Calculated properties

formula, space group, system, functional, remark, result
tetragonal MnCoTe2, P-4m2, -, rVV10+SOC, doubtful, density of electronic states g(E) within roughly 0.2 eV on either side of the Fermi level 0.828 states/eV per atom; largest atomic spin magnetic moment 3.021 Bohr magnetons; highest atom-resolved orbital moment m_L in absolute value 0.093 Bohr magnetons
rhombohedral AcTlSe2, R-3m, "(11-20) slab, film 9.0 angstroms in thickness", DFT-HSE06, -, surface energy σ 0.5 J/m²